{"formula": "Ni2CuTe6", "sg": "C2/m", "xc": "r2SCAN+rVV10", "mean density of states in a window of roughly ±0.2 eV centred on E_F [states/eV per atom]": 0.552}
{"formula": "Hf3TaS2Te5Se", "sg": "No. 6", "case": "ε_biax = +1.5% in the (010) plane", "xc": "r2SCAN meta-GGA", "mean density of states in a window of roughly ±0.4 eV centred on E_F [states/eV per atom]": 0.373}